Computed values

[r2SCANh] ordered Sn₀.₄Ge₀.₆Se₀.₄Te₀.₆ (space group #44), uniaxially strained by +3% along [001], zero transverse strain: computed bandgap energy = 0.49 eV